Formula; Space group; Case; Functional; Remark; Result
C₄H₄Cl₂HgN₂; C2/c; -; rVV10; -; "VRH shear modulus G 4.10 GPa; E_Hill 11.44 GPa; VRH Poisson's ratio 0.395; longitudinal wave velocity of the polycrystalline aggregate 2.630 km s⁻¹; polycrystalline transverse sound velocity 1.096 km s⁻¹"
Mo-Mg compound Mo₃Mg; Pm3̄n; on the lattice of Mo3Zn; HISS; doubtful: the k-mesh, or the interpolation on it, may be too coarse; "VRH shear modulus G 75.27 GPa; E_Hill 206.3 GPa; elastic stiffness coefficient c44 42.25 GPa"
Cu-Pt-Ni-Al compound CuPtNi₂Al₂; Amm2; -; EAM (force field); -; "VRH shear modulus G 34.34 GPa; E_Hill 93.62 GPa; VRH Poisson's ratio 0.363; longitudinal wave velocity of the polycrystalline aggregate 4.217 km s⁻¹; polycrystalline transverse sound velocity 1.955 km s⁻¹; elastic-constant Debye temperature T_D 277.1 K"
Co-Cu-Sn compound CoCu₄Sn₇; Cmm2; -; MACE-MPA-0 (machine-learned potential); -; "VRH shear modulus G 12.50 GPa; E_Hill 35.11 GPa; VRH Poisson's ratio 0.404; longitudinal wave velocity of the polycrystalline aggregate 3.151 km s⁻¹; polycrystalline transverse sound velocity 1.263 km s⁻¹; elastic-constant Debye temperature T_D 156.4 K"
Hf₂TiSiC₄; P3m1; P3m1 order with 30% unlike pairs; PET-OMat-S (machine-learned potential); -; "VRH shear modulus G 49.67 GPa; E_Hill 135.0 GPa; elastic stiffness coefficient c11 236.2 GPa; elastic stiffness coefficient c12 121.1 GPa; elastic stiffness coefficient c13 124.4 GPa; elastic stiffness coefficient c33 224.0 GPa"
Fe-Co-Mn-Ni compound Fe₆Co₂MnNi; I4mm; I4mm order with 71% unlike pairs; MEAM (force field); -; "VRH shear modulus G 72.04 GPa; E_Hill 191.1 GPa; highest Γ-point phonon frequency of the simulation cell 293.5 cm^-1; relative energy vs. the P4mm ordering with 0% heteroatomic pairs -6.654 meV atom⁻¹; VRH Poisson's ratio 0.326; longitudinal wave velocity of the polycrystalline aggregate 5.897 km s⁻¹"
Rh-Cu-Zn compound RhCuZn₄; C2/m; -; PET-OMAD-S (machine-learned potential); -; "VRH shear modulus G 39.68 GPa; E_Hill 108.2 GPa; VRH Poisson's ratio 0.363; longitudinal wave velocity of the polycrystalline aggregate 4.502 km s⁻¹; polycrystalline transverse sound velocity 2.087 km s⁻¹; elastic-constant Debye temperature T_D 297.6 K"
SrPb2Te3; Immm; on the lattice of SrSn2Te3; PET-OMat-S (machine-learned potential); -; "VRH shear modulus G 21.00 GPa; E_Hill 54.44 GPa; VRH Poisson's ratio 0.296; longitudinal wave velocity of the polycrystalline aggregate 3.217 km s⁻¹; polycrystalline transverse sound velocity 1.731 km s⁻¹; elastic-constant Debye temperature T_D 176.0 K"
Cu-Ni-In compound CuNi₂In; I4̄m2; -; SevenNet-l3i5 (machine-learned potential); -; "VRH shear modulus G 41.05 GPa; E_Hill 111.8 GPa; elastic stiffness coefficient c11 168.2 GPa; elastic stiffness coefficient c12 129.0 GPa; elastic stiffness coefficient c13 117.1 GPa; elastic stiffness coefficient c33 158.4 GPa"
BaSrCa2As2O; I4mm; -; DFT (PBEsol); -; "VRH shear modulus G 35.88 GPa; E_Hill 87.72 GPa; elastic stiffness coefficient c11 112.7 GPa; elastic stiffness coefficient c12 31.46 GPa; elastic stiffness coefficient c13 25.37 GPa"
Lu-Pb compound Lu₃Pb₇; Cmmm; -; MACE-MPA-0 (machine-learned potential); -; "VRH shear modulus G 18.95 GPa; E_Hill 50.05 GPa; VRH Poisson's ratio 0.320; longitudinal wave velocity of the polycrystalline aggregate 2.477 km s⁻¹; polycrystalline transverse sound velocity 1.274 km s⁻¹; elastic-constant Debye temperature T_D 139.7 K"
Pb₄SSe₂Te; Cccm; -; GFN1-xTB (tight binding); -; "VRH shear modulus G 47.36 GPa; E_Hill 122.6 GPa; highest Γ-point phonon frequency of the simulation cell 237.6 cm^-1; relative energy E_rel (reference: I4̄m2 ordering) -25.10 meV atom⁻¹; VRH Poisson's ratio 0.294; longitudinal wave velocity of the polycrystalline aggregate 4.244 km s⁻¹"
Zn₃HgSSe₃; Pm; -; Stillinger-Weber (force field); -; "VRH shear modulus G 28.41 GPa; E_Hill 75.18 GPa; VRH Poisson's ratio 0.323; longitudinal wave velocity of the polycrystalline aggregate 4.280 km s⁻¹; polycrystalline transverse sound velocity 2.187 km s⁻¹; elastic-constant Debye temperature T_D 255.5 K"
cesium rhodium fluoride (Cs₂RhF₅); P4/mmm; -; SevenNet-0 (machine-learned potential); -; "VRH shear modulus G 12.05 GPa; E_Hill 30.82 GPa; elastic stiffness coefficient c11 34.57 GPa; elastic stiffness coefficient c12 7.37 GPa; elastic stiffness coefficient c13 15.89 GPa; elastic stiffness coefficient c33 85.99 GPa"
calcium lanthanum rhodium germanide (CaLaRh₄Ge₄); P4/mmm; -; MACE-MPA-0 (machine-learned potential); -; "VRH shear modulus G 45.39 GPa; E_Hill 116.4 GPa; elastic stiffness coefficient c11 150.7 GPa; elastic stiffness coefficient c12 59.28 GPa; elastic stiffness coefficient c13 66.75 GPa; elastic stiffness coefficient c33 118.9 GPa"
cesium silver cobalt chloride (Cs₂AgCoCl₆); P3̄m1; on the lattice of Rb2AgCoCl6; PET-OMat-S (machine-learned potential); -; "VRH shear modulus G 3.80 GPa; E_Hill 10.42 GPa; elastic stiffness coefficient c11 28.21 GPa; elastic stiffness coefficient c12 10.80 GPa; elastic stiffness coefficient c13 2.64 GPa; elastic stiffness coefficient c33 33.78 GPa"
Co-Pt-Al compound Co₃PtAl₂; Cm; -; PET-OMat-S (machine-learned potential); -; "VRH shear modulus G 71.66 GPa; E_Hill 187.3 GPa; VRH Poisson's ratio 0.307; longitudinal wave velocity of the polycrystalline aggregate 5.231 km s⁻¹; polycrystalline transverse sound velocity 2.763 km s⁻¹; elastic-constant Debye temperature T_D 395.6 K"
Cu₃SbTe₄; Pmm2; Aem2 order; PET-OMat-S (machine-learned potential); -; "VRH shear modulus G 9.15 GPa; E_Hill 25.79 GPa; highest Γ-point phonon frequency of the simulation cell 177.9 cm^-1; relative energy E_rel (reference: I4̄2m ordering) 39.80 meV atom⁻¹; VRH Poisson's ratio 0.410; longitudinal wave velocity of the polycrystalline aggregate 3.165 km s⁻¹"
Hg₄Zn₂SeTe₅; Cm; -; PET-MAD-S 1.6 (machine-learned potential); -; "VRH shear modulus G 15.94 GPa; E_Hill 42.50 GPa; VRH Poisson's ratio 0.333; longitudinal wave velocity of the polycrystalline aggregate 2.988 km s⁻¹; polycrystalline transverse sound velocity 1.495 km s⁻¹; elastic-constant Debye temperature T_D 157.2 K"
K-Cd-Sn compound K₂CdSn; Cmcm; -; SevenNet-0 (machine-learned potential); -; "VRH shear modulus G 6.49 GPa; E_Hill 16.64 GPa; VRH Poisson's ratio 0.282; longitudinal wave velocity of the polycrystalline aggregate 2.536 km s⁻¹; polycrystalline transverse sound velocity 1.397 km s⁻¹; elastic-constant Debye temperature T_D 137.2 K"
Se₂S; C2; -; PET-MAD-S 1.6+D3(BJ) (machine-learned potential); -; "VRH shear modulus G 7.10 GPa; E_Hill 17.73 GPa; VRH Poisson's ratio 0.248"
Ti-Mn-Fe compound Ti₂MnFe; Pm3̄m; -; DFT-LDA; doubtful; "VRH shear modulus G 89.61 GPa; E_Hill 236.5 GPa; highest Γ-point phonon frequency of the simulation cell 367.6 cm^-1; magnetocrystalline anisotropy per atom (positive favours an easy axis over an easy plane) 0.000 meV atom⁻¹; MAE density (easy axis if positive) 0.000 MJ/m³; orbital moment of the most magnetic element 0.008 μ_B"
CoAsO₄; C2/m; -; r²SCAN+rVV10; -; "VRH shear modulus G 63.32 GPa; E_Hill 154.6 GPa; energy relative to the P2/m phase -1.44 meV atom⁻¹; VRH Poisson's ratio 0.221"
Ti4VN4; I4/m; -; PET-OMat-S (machine-learned potential); -; "VRH shear modulus G 141.4 GPa; E_Hill 353.6 GPa; elastic stiffness coefficient c11 426.7 GPa; elastic stiffness coefficient c12 157.2 GPa; elastic stiffness coefficient c13 123.2 GPa; elastic stiffness coefficient c33 459.2 GPa"